Calculated properties

1. Al2GaScO6 in Pna2_1: r2SCAN mass per unit volume 4.32 g/cm^3, cohesive energy 6.22 eV atom⁻¹
2. TiSc2SrS6 in C2/m: r2SCAN+rVV10 mass per unit volume 2.91 g/cm^3, signed distance to the hull of all other phases (positive above) 33 meV/atom, cohesive energy 5.44 eV atom⁻¹
3. Be2La2GeSi in Imm2: r2SCAN mass per unit volume 5.32 g/cm^3, signed distance to the hull of all other phases (positive above) 47 meV/atom, cohesive energy 4.61 eV atom⁻¹, electronic DOS g(E_F) 0.44 per eV per atom
4. Zn5Te3Se2 in P222_1: r2SCAN+rVV10 mass per unit volume 5.60 g/cm^3, signed distance to the hull of all other phases (positive above) 14 meV/atom, cohesive energy 2.77 eV atom⁻¹
5. Ni20V3B6 in Fm-3m: r2SCAN mass per unit volume 8.31 g/cm^3, signed distance to the hull of all other phases (positive above) -13 meV/atom, cohesive energy 5.28 eV atom⁻¹, electronic DOS g(E_F) 0.72 per eV per atom
6. GeIrF8 in Cc: r2SCAN+rVV10 mass per unit volume 5.78 g/cm^3, signed distance to the hull of all other phases (positive above) 5 meV/atom, cohesive energy 3.96 eV atom⁻¹
7. NiPtS2 in P42/mmc: r2SCAN+rVV10 mass per unit volume 7.66 g/cm^3, signed distance to the hull of all other phases (positive above) 94 meV/atom, cohesive energy 4.71 eV atom⁻¹, electronic DOS g(E_F) 0.44 per eV per atom
8. OsNa2F7 in Pnna: r2SCAN mass per unit volume 4.98 g/cm^3, signed distance to the hull of all other phases (positive above) 88 meV/atom, cohesive energy 4.03 eV atom⁻¹
9. AgInO5As in P-1: r2SCAN+rVV10 mass per unit volume 5.78 g/cm^3, signed distance to the hull of all other phases (positive above) 62 meV/atom, cohesive energy 4.13 eV atom⁻¹
10. TiSbCO5 in P21/c: r2SCAN+U+rVV10 mass per unit volume 4.46 g/cm^3, signed distance to the hull of all other phases (positive above) 52 meV/atom
11. AuSiNS in I4/mmm: r2SCAN+rVV10 mass per unit volume 8.00 g/cm^3, signed distance to the hull of all other phases (positive above) 368 meV/atom, cohesive energy 4.51 eV atom⁻¹, electronic DOS g(E_F) 0.15 per eV per atom
12. SnPtO in P-1: r2SCAN+rVV10 mass per unit volume 12.12 g/cm^3, signed distance to the hull of all other phases (positive above) 91 meV/atom, cohesive energy 5.27 eV atom⁻¹, electronic DOS g(E_F) 0.21 per eV per atom
13. Nb2BiO7 in Cc: r2SCAN+rVV10 mass per unit volume 6.73 g/cm^3, signed distance to the hull of all other phases (positive above) 53 meV/atom, cohesive energy 5.99 eV atom⁻¹
14. GaInSbAs in P3m1: r2SCAN+rVV10 mass per unit volume 5.56 g/cm^3, signed distance to the hull of all other phases (positive above) 138 meV/atom, cohesive energy 3.07 eV atom⁻¹, electronic DOS g(E_F) 0.09 per eV per atom
15. Sr2TiGeO6 in Fm-3m: r2SCAN mass per unit volume 5.68 g/cm^3, signed distance to the hull of all other phases (positive above) 6 meV/atom, cohesive energy 5.88 eV atom⁻¹
16. Sb3Te2S in P-3m1: vdW-DF3-opt2 mass per unit volume 6.03 g/cm^3, signed distance to the hull of all other phases (positive above) 7 meV/atom, electronic DOS g(E_F) 0.02 per eV per atom